Simulation summary

[SevenNet-0 (machine-learned potential)] orthorhombic KAgH₂O₂ (space group No. 28): energy of formation = -0.93 eV per atom
[SCAN] HfVWC2 (space group R3m): energy of formation = -0.46 eV per atom
[AM05] ScLuAl2O6 (space group P-3m1) (remark: doubtful: it includes the strain energy of another functional's geometry): energy of formation = -3.25 eV per atom
[optB86b-vdW] gamma-Ge3N4 (space group Fd-3m) (remark: doubtful: it includes the strain energy of another functional's geometry): energy of formation = -0.13 eV per atom [expt.: Ge3N4 (phase not stated): formation enthalpy -61.9 kJ/mol, or -0.0917 eV/atom (298 K)]
[GGA-PBEsol] hexagonal RbLi₂CuS₂ (space group No. 187): energy of formation = -0.33 eV per atom
[optB88-vdW] monoclinic W₂Ti₂S₃Se₅ (space group No. 6) (remark: doubtful: it includes the strain energy of another functional's geometry): energy of formation = -0.87 eV per atom
[GGA-PBE] PbAl2SnO6 (space group Imm2): energy of formation = -2.04 eV per atom
[PBE+D3(BJ)] tetragonal ZnBi₂TiO₆ (space group No. 99): energy of formation = -1.84 eV per atom